Calculated properties

Formula  System  Method  Remark  Result
the gas-phase oxidative addition PtCl2(CO) + GeH4 → PtH(GeH3)Cl2(CO)  -  ωB97M-V on a saddle from the learned potential OrbMol-v2  not checked against measurements; DFT didn't confirm this saddle  electronic energy of the transition state for step 2 of 2 on the singlet pathway relative to the separated reactants -105.1 kJ mol⁻¹
gas-phase oxidative addition NbHCp2 + SiH4 → NbH2(SiH3)Cp2  -  PW6B95-D3(BJ) on a saddle from the learned potential OrbMol-v2  not checked against measurements; DFT didn't confirm this saddle  ZPE-uncorrected energy of TS 1 of 2 relative to separated reactants, triplet path 90.4 kJ mol⁻¹; ZPE-uncorrected energy of TS 2 of 2 relative to separated reactants, triplet path 106.3 kJ mol⁻¹
homogeneous gas reaction in which WOCl4 and Ga(CH3)3 swap ligands to yield WO(CH3)Cl3 and Ga(CH3)2Cl  -  r2SCAN-D4 on a saddle from the learned potential OrbMol-v2  not checked against measurements; DFT didn't confirm this saddle  electronic energy of the transition state for step 1 of 2 on the singlet pathway relative to the separated reactants -18.3 kJ mol⁻¹
homogeneous gas reaction MoBr4 + SiCl2 → Mo(SiBrCl2)Br3 (bond insertion)  -  ωB97M-V on a saddle from the learned potential OrbMol-v2  not checked against measurements; DFT didn't confirm this saddle  ZPE-uncorrected energy of TS 2 of 2 relative to separated reactants, triplet path -86.4 kJ mol⁻¹
the gas-phase protolysis NbH3Cp2 + N2H4 → NbH2(NH2NH)Cp2 + H2  -  ωB97M-V on a saddle from the learned potential OrbMol-v2  not checked against measurements; DFT didn't confirm this saddle  singlet TS electronic energy with respect to the isolated reactants 199.3 kJ mol⁻¹
gas-phase reaction HfCp2Cl2 + Si(NH2)4 → Hf(NHSi(NH2)3)Cp2Cl + HCl  second reactant: a molecular model of an amino group; surface modeled: silicon nitride  ωB97M-V on a saddle from the learned potential OrbMol-v2  not checked against measurements; DFT didn't confirm this saddle  singlet TS electronic energy with respect to the isolated reactants 43.0 kJ mol⁻¹
homogeneous gas reaction in which RhCl(PF3)2 and SiH(CH3)3 swap ligands to yield RhH(PF3)2 and SiCl(CH3)3  -  PBE0-D3(BJ) on a saddle from the learned potential OrbMol-v2  not checked against measurements; DFT didn't confirm this saddle  electronic energy of the transition state for step 1 of 2 on the singlet pathway relative to the separated reactants -105.5 kJ mol⁻¹
gas-phase reaction HfCpCl3 + Si(OH)3(Si(OH)3) → Hf(Si(OH)3)Cl3 + Si(OH)3(cyclo[CHCHCHCHCH])  second reactant: a molecular model of an oxygen vacancy, which is an Si-Si bond; surface modeled: silica  PBE0-D3(BJ) on a saddle from the learned potential OrbMol-v2  not checked against measurements; DFT didn't confirm this saddle  electronic energy of the transition state for step 1 of 2 on the singlet pathway relative to the separated reactants 147.5 kJ mol⁻¹; electronic energy of the transition state for step 2 of 2 on the singlet pathway relative to the separated reactants 140.1 kJ mol⁻¹
gas-phase protolysis Ru(CH3)Cp(CO)2 + HCOOH → Ru(HCOO)Cp(CO)2 + CH4  -  ωB97M-V on a saddle from the learned potential OrbMol-v2  not checked against measurements; DFT didn't confirm this saddle  electronic energy of the transition state for step 2 of 2 on the singlet pathway relative to the separated reactants 99.9 kJ mol⁻¹
WCl4I2 + HI → WCl3I3 + HCl (gas-phase protonolysis)  -  r2SCAN-D4 on a saddle from the learned potential OrbMol-v2  not checked against measurements; DFT didn't confirm this saddle  singlet TS electronic energy with respect to the isolated reactants 105.1 kJ mol⁻¹
gas-phase silylation Pt(CH3)3Cp + SiH4 → Pt(SiH3)(CH3)2Cp + CH4  -  PW6B95-D3(BJ) on a saddle from the learned potential OrbMol-v2  not checked against measurements; DFT didn't confirm this saddle  electronic energy of the transition state for step 2 of 2 on the singlet pathway relative to the separated reactants 114.8 kJ mol⁻¹
gas-phase ligand exchange Ru(acac)2(CO)2 + AlH3 → RuH(acac)(CO)2 + AlH2(acac)  acac: acetylacetonate  PBE0-D3(BJ) on a saddle from the learned potential OrbMol-v2  not checked against measurements; DFT didn't confirm this saddle  electronic energy of the transition state for step 2 of 2 on the singlet pathway relative to the separated reactants -180.3 kJ mol⁻¹